First-principles data

## NiAs-type MgTe in P63/mmc
r2SCAN+rVV10 results
calculated max. energy gap near EF: 1.376 eV
calculated energy gap between occupied and unoccupied states: 1.376 eV
observed: MgTe (zincblende, F-43m): band gap 3.4 eV (direct, low temperature)

## NbOBr2, In substituting for Nb in a sheet, 1 in 8
HISS+SOC results
calculated max. energy gap near EF: 1.466 eV
calculated energy gap between occupied and unoccupied states: 1.466 eV

## KNaSr₂Cl₆ in R3, no. 146, Ba incorporated on the K sublattice, 1 out of 4
HSE06 hybrid DFT results
calculated max. energy gap near EF: 6.109 eV
calculated energy gap between occupied and unoccupied states: 0.000 eV

## lead(II,IV) oxide (Pb₃O₄) in Pbam, no. 55
TPSS results
calculated max. energy gap near EF: 1.096 eV
calculated energy gap between occupied and unoccupied states: 1.096 eV
observed: Pb3O4 (red lead, P42/mbc): band gap 2.14 eV

## InAl₃As₃Sb in P3m1, no. 156, neutral antisite As on the Sb sublattice, simulation box of 32 atoms
r2SCAN meta-GGA results
calculated max. energy gap near EF: 0.962 eV
calculated energy gap between occupied and unoccupied states: 0.962 eV

## Pb6SnSe4Te3 in Cm, neutral Se-on-Pb antisite (site 4 of 6), 42-atom cell
SOGGA11-X results
remark: doubtful
calculated max. energy gap near EF: 1.556 eV
calculated energy gap between occupied and unoccupied states: 1.556 eV

## Cd₄SSe₂Te in Amm2, no. 38, N incorporated on the S sublattice, 1 out of 4
HSE06 hybrid DFT results
calculated max. energy gap near EF: 0.792 eV
calculated energy gap between occupied and unoccupied states: 0.000 eV

## ordered Cd₀.₆Zn₀.₄S in Cm, no. 8, In incorporated on the Cd sublattice (site 2 of 3), 1 out of 9
HSE06 hybrid DFT results
calculated max. energy gap near EF: 1.950 eV
calculated energy gap between occupied and unoccupied states: 0.000 eV